Simulation summary

We ran ωB97M-V//r²SCAN+rVV10 on CoCp(CO)2 adsorbed on Si(111), with one H on each top Si atom (coverage 0.87 per nm², intact) (remark: not checked against measurements) and found that its adsorption energy E_ads (negative = exothermic) is -0.45 eV.